Calculated properties

[CHGNet 0.3.0 (machine-learned potential)] Mn2CoIn intermetallic (F-43m), (111) biaxial strain, ε = -1% (remark: not the ground state): lowest optical phonon at the zone centre (negative if imaginary) = 124.8 cm⁻¹
[HISS] scandium indium nitride Sc6InN7 (Immm): lowest optical phonon at the zone centre (negative if imaginary) = 112.0 cm⁻¹
[PBEsol] CdSbP (C2), uniaxial [100] strain of +1%: lowest optical phonon at the zone centre (negative if imaginary) = 45.66 cm⁻¹
[SevenNet-l3i5 (machine-learned potential)] WMoPt4 (P4/mmm), +2.4% uniaxial strain along [001], other dimensions held: lowest optical phonon at the zone centre (negative if imaginary) = 36.17 cm⁻¹
[rVV10] PtTiS2Se2 (C2/m), lattice fixed to that of SnPtS2Se2: lowest optical phonon at the zone centre (negative if imaginary) = -141.2 cm⁻¹
[PET-OMat-S (machine-learned potential)] ZnCuGaAl intermetallic (Cmme) (remark: doubtful: it relaxed to a cell whose proportions differ from the given one's by over 8%): lowest optical phonon at the zone centre (negative if imaginary) = 29.47 cm⁻¹
[HSE06] ordered Mg0.25Zn0.75Se0.5Te0.5 (P3m1), at 4 GPa: lowest optical phonon at the zone centre (negative if imaginary) = 25.20 cm⁻¹
[GFN1-xTB (tight binding)] MgBe3SeTe3 (R3m), uniaxial [0001] strain of -2.4%: lowest optical phonon at the zone centre (negative if imaginary) = 48.15 cm⁻¹
[LDA] Sn5S2Te3 (Cm), +2% biaxial strain in the (001) plane: lowest optical phonon at the zone centre (negative if imaginary) = 29.26 cm⁻¹
[SevenNet-l3i5 (machine-learned potential)] V2WNb2 intermetallic (R-3m): lowest optical phonon at the zone centre (negative if imaginary) = 108.3 cm⁻¹
[PBEsol] Ni4Au (R-3m): lowest optical phonon at the zone centre (negative if imaginary) = 58.28 cm⁻¹
[HSE06] titanium platinum nitride Ti3PtN (Pm-3m), lattice fixed to that of Cr3PtN: lowest optical phonon at the zone centre (negative if imaginary) = 198.4 cm⁻¹
[PET-MAD-S 1.6 (machine-learned potential)] ordered Ba0.5Ca0.5F2 (I41/amd), lattice fixed to that of SrCaF4: lowest optical phonon at the zone centre (negative if imaginary) = 116.2 cm⁻¹
[PBEsol] copper bismuth selenide CuBiSe2 (R3m): lowest optical phonon at the zone centre (negative if imaginary) = 50.72 cm⁻¹
[r²SCAN] moncheite (platinum ditelluride), under biaxial strain of -2.4% in the (0001) plane, other dimensions fixed: lowest optical phonon at the zone centre (negative if imaginary) = 114.6 cm⁻¹
[r²SCAN] RhNi3Zn4 intermetallic (P4/mmm): lowest optical phonon at the zone centre (negative if imaginary) = 77.27 cm⁻¹